DFT results

Na3RbF4 in Cmmm, #65, Imma ordering, 42% unlike pairs by DFT (PBE) => E_form -2.61 eV atom⁻¹
Hf3MoTi2N6 in C2/m, #12 by optB88-vdW => E_form -1.82 eV atom⁻¹
ScNiZn in Cmcm, #63 by DFT (PBEsol) => E_form -0.49 eV atom⁻¹
SnGeO4 in I-4, #82 by MACE-MPA-0+D3(BJ) (machine-learned potential) => E_form -1.67 eV atom⁻¹
ZrSiO4 in R-3m, #166 by DFT (PBEsol) => E_form -2.52 eV atom⁻¹ [expt.: ZrSiO4 (phase not stated): formation enthalpy = -2033.4 kJ/mol, or -3.5125 eV/atom (298 K)]
BaMgZrTiO6 in F-43m, #216 by DFT (PBEsol) => E_form -2.91 eV atom⁻¹
AgSbCl4 in P-1, #2 by vdW-DF-C09 => E_form -0.76 eV atom⁻¹
SrSc2SnO6 in R32, #155 by SevenNet-0 (machine-learned potential) => E_form -2.72 eV atom⁻¹